First-principles data

crystal; space group; case; theory; remark; result
stumpflite (PtSb); -; at the r2SCAN equilibrium geometry; r²SCAN + Boltzmann transport with a constant mean free path; this method missed its lab check; "apparent carrier density 1/(e·abs(⟨R_H⟩)) at 295 K 4.14 ×10²² cm⁻³; Hall-effect mobility at 295 K per nm of carrier mean free path 1.39 cm2/V·s"
cubic OsAl; No. 221; Os–vacancy pair on the Al sublattice; DFT (r2SCAN); "not checked against measurements; its lowest form is Os vacancy plus 2 × Os on Al's site; uses lower magnetic states in which it wasn't relaxed"; E_bind (positive means attraction) for Os vacancy and 2 × Os on Al's site 1.14 eV
the reaction Al(C2H5)2* → Al(C2H5)* + C2H5* on Al/Co-terminated CoAl(110); -; -; RPBE//rev-vdW-DF2; this method puts whole depositions too far uphill; reaction energy for separately adsorbed reactants and products -0.45 eV
bare C54-phase TiSi2(001); -; "F atom (in F4Mo; bonded to Mo; one of 2 alike) of reacted MoF6 (split into F4Mo (on Si and Ti) and 2 × F (on Ti)), areal coverage of 0.64 per square nanometer"; r²SCAN ΔSCF on r²SCAN+rVV10 geometries; "its lab check passed, but had no case like this; the thin slab distorts; the surface is metastable, as it has a lower form; other products may be lower"; Fermi-referenced F 1s XPS binding energy calibrated to a single measured peak 683.74 eV
CH3CH2C(O)CHCCHCHCH(ads) → CH3CHC(O)CHCCHCHCH(ads) + H(ads) on the Ru(0001) surface; -; -; optB88-vdW//rev-vdW-DF2; not checked against measurements; reaction energy for separately adsorbed reactants and products -0.51 eV
the reaction SiBr* + H* → HBr* + Si* on Si-terminated TiSi(210) (axes b < c < a); -; -; harmonic transition-state theory on rev-vdW-DF2; "this method missed its lab check on barriers; only an estimate, as no saddle converged"; "log10 of the forward rate constant in site⁻¹ s⁻¹ at 200 °C and unit coverages 1.4; log10 of the forward rate constant in site⁻¹ s⁻¹ at 300 °C and unit coverages 3.6; log10 of the forward rate constant in site⁻¹ s⁻¹ at 400 °C and unit coverages 5.2; log10(k_rev/s⁻¹) at 300 °C, per site at unit coverages 11.7"
the aqueous reaction H2O + Sn(OH)3(OSnF(OH)2) → SnF(OH)3 + Sn(OH)4; -; undissociated molecules at 1 mol/L in pure water, no explicit solvent; DLPNO-CCSD(T)/CBS//B3LYP-D4 plus ωB97M-V/SMD solvation; checked against only a few measurements; Gibbs free energy of reaction at 25 °C -3.4 kJ/mol
In-Ga-Zn oxide (amorphous, 1:3:2 metal atomic ratio); -; "Ga atom (bonded to 4 O; 2.77 Å from the defect) at interstitial H (charge +1; as a hydroxyl; nearest metals Ga at 2.5 Å, Zn at 2.6 Å, Zn at 2.6 Å, Zn at 2.7 Å and Zn at 2.7 Å)"; LAK on r²SCAN geometries; "such values missed their lab check; a learned potential made the glass"; ⁷¹Ga quadrupole coupling C_Q (eQV_zz/h) 10.9 MHz
isolated neutral Li–W diatomic system; -; lowest potential curve found, separated-atom asymptote set to zero; scalar-relativistic LDA; "not checked against measurements; lacks spin-orbit coupling, which matters here"; "interaction energy ΔE_int at 0.7 Å 120.2 eV; interaction energy ΔE_int at 0.8 Å 73.22 eV; interaction energy ΔE_int at 0.9 Å 44.96 eV; interaction energy ΔE_int at 1 Å 27.65 eV; interaction energy ΔE_int at 1.1 Å 17.10 eV; interaction energy ΔE_int at 1.2 Å 10.73 eV"
Si0.5Ge0.5(100)-(2×1) bearing one H on each dimer atom, following adsorption of 1.6 HCl per square nanometre; -; in-plane supercell area: 1.23 nm2; r²SCAN+rVV10; "a rebuilt layer, which a real surface needn't reach; one random arrangement of the alloy"; total number of ruptured back bonds in the cell 2
V_O defect in the interface region of a-HfO2 on a-InGaZn4O7; -; layer: amorphous InGaZn4O7, distance from interface 1: 4.0 Å, bonded atoms: 1 In + 3 Zn, Fermi level: VBM of a-InGaZn4O7, reference: O2 molecules; DFT (r2SCAN); "one site in one model; not converged with the cell's size; not checked against measurements"; formation energy (q = 0) 3.74 eV
gas-phase dissociation Mo(CO)5(CNMe) → Mo(CO)5 + CNMe; -; CNMe: methyl isocyanide; r²SCAN-D4//ωB97X-D3(BJ); not checked against measurements; bond dissociation energy at 0 K 1.92 eV
gas-phase reaction GeF2Cl2 → GeFCl2 + F; -; -; PBE0-D3(BJ); -; "reaction enthalpy for bond cleavage at 298 K 487.0 kJ/mol; molar reaction entropy Δ_rS_m at 298 K and 1 bar 151 J/(mol K)"
cubic TaC (tantalum monocarbide); No. 225; silicon atoms randomly occupying tantalum lattice sites, 12.0 defects per 100 lattice sites, i.e. 24% of the Ta sublattice; r²SCAN on PBEsol geometries; -; electronic density of states at the Fermi energy, N(E_F) 0.26 states/(eV atom)
isolated neutral Sn–Te diatomic system; -; CM-frame energies, classical scattering off the repulsive wall of the lowest electronic state found; scalar-relativistic Hartree-Fock; not checked against measurements; "σ_m at 100 eV 5.73 Å²; σ_m at 300 eV 3.71 Å²; σ_m at 1000 eV 2.12 Å²; σ_m at 3000 eV 1.13 Å²"
additional F atom in a-Ti35Al15N50; -; in one cell, at the most stable site, with nearby atoms Al 1.82, Al 1.97, Ti 2.27 Å away; DFT (r2SCAN); a learned potential made the glass; "wavenumber of the lowest of three localised fluorine modes in a rigid host 277 cm-1; F vibrational frequency (host atoms fixed, middle of three modes) 356 cm-1; F vibrational frequency (frozen host, highest of three modes) 486 cm-1"
InGaZnO4 in a low-density amorphous state at 5.24 g/cm³; -; "O atom (bonded to 2 In and 1 Zn; 2.08 Å from the defect) at an O vacancy holding one H (charge -1; as H on metal; the missing O was bonded to 1 In and 2 Zn; nearest metals In at 1.7 Å, Zn at 1.8 Å, Zn at 1.9 Å, Zn at 2.5 Å and Zn at 3.2 Å)"; HSE06 on r²SCAN geometries; "such values missed their lab check; a learned potential made the glass; metals trap two of the electrons, and in HSE06 such forms are almost never as stable as charge +1"; ¹⁷O C_Q 3.04 MHz
reaction RuCp2(g) + 1/2 Si2H6(g) → RuSi(s) + 2 CpH(g) + 1/2 H2(g); -; -; r²SCAN+rVV10//rev-vdW-DF2; this method missed its lab check, putting depositions too far uphill; "ΔE_elec of reaction -1.40 eV; Gibbs free energy change at 200 °C for gaseous reactants and products each at 1 bar -2.09 eV; Gibbs free energy change at 300 °C for gaseous reactants and products each at 1 bar -2.24 eV; Gibbs free energy change at 400 °C for gaseous reactants and products each at 1 bar -2.39 eV"
densified vitreous SiO2; -; one CO molecule, at the minimum-energy site of one simulation cell, centre 2.56 Å from the closest atom of the guest-free glass, closest contact C···O = 2.69 Å; rev-vdW-DF2 on r²SCAN+rVV10 geometries; "not checked against measurements; the glass is a bond-switching model"; solution energy (relative to the free gas, negative if bound) 0.00 eV
Mo(110)-(2×1)-O (θ = 1/2, 3-fold hollow sites); -; "surface Mo atom (bonded to H, O and 10 Mo, and to S of the adsorbate; 1.1 Å below the adsorbate-free surface's top heavy atom) beside reacted BuSH (split into C4H9S (on Mo) and H (on Mo)), areal coverage of 0.89 per square nanometer"; r²SCAN ΔSCF on r²SCAN+rVV10 geometries; "its lab check passed, but had no case like this; other products may be lower"; "Fermi-referenced Mo 3d5/2 XPS binding energy calibrated to a single measured peak 228.10 eV; Mo 3d5/2 relative binding energy (substrate line set to zero) 0.21 eV; Mo 3d5/2 initial-state shift vs. the substrate line 0.30 eV; relaxation contribution to the Mo 3d5/2 chemical shift with respect to the substrate peak -0.09 eV"
CH3C(O)CHC(CH2)O(ad) → CH3CCHC(CH2)O(ad) + O(ad) on Co/Si-terminated CoSi(100) precovered with 15.4 × 10¹⁴ Si atoms/cm²; -; periodic surface cell of 1.17 square nanometres; rev-vdW-DF2; "the surface itself rearranges; the layer rearranges into a higher form than its reference, and a lower one may exist"; "length of the breaking C-O bond in the transition state 1.91 Å; absolute value of the transition-state imaginary frequency, frozen slab 345 cm-1; net QTAIM charge on the adsorbate in the transition state -3.18 e; ZPE correction to the forward barrier -0.09 eV"
diamond cubic Si; Fd-3m; Te on Si's site next to interstitial N, charge +1, atom: Si with 3 Si at 2.34 to 2.36 Å and 1 Te at 2.60 Å, 2.6 Å from the defect; PBEsol ΔSCF on r²SCAN geometries; "such values missed their lab check; one k-point can split like atoms by about 0.3 eV; the frozen core may make Si's shifts 10 to 20% too large"; Si 2p XPS chemical shift relative to the defect-free host 0.80 eV
a free-standing (101) film of 8 cation layers cut from polar orthorhombic (Pca21) HfO2; -; polar axis c, with 1 × (F⁻ added on the positive face and H⁺ added on the negative face) per 36 Å² cell; one-shot HSE06 on r²SCAN+rVV10 orbitals and geometries; "not checked against measurements; sensitive to the arrangement of H; the k-mesh can miss a band edge"; "electron affinity from the bulk CBM at the positive polar surface 1.65 eV; E_vac − E_CBM(bulk) at the negative polar face 0.76 eV"
a (110) superlattice of perovskite SrTiO3 and SrHfO3; -; 1 and 1 cation planes in turn, stress-free, space group P21; HSE06 on r²SCAN+rVV10 geometries; not checked against measurements; theoretical band gap 4.46 eV